First-principles data

Compound & Symmetry & System & Method & Remark & Result \\
\hline
Cd3Ga2SnO8 & Cm & N substituting for O (site 4 of 8), 6.25% N & LAK & doubtful: the cell isn't fully relaxed & total magnetization of the cell 1 μ_B; highest spin moment of any atom 0.545 μ_B \\
C15 TaV$_2$ & Fd$\bar{3}$m, No. 227 & neutral vanadium monovacancy, 24-atom cell & DFT (PBEsol) & doubtful & DOS near E$_F$ (about ±0.4 eV) 1.059 states/eV per atom \\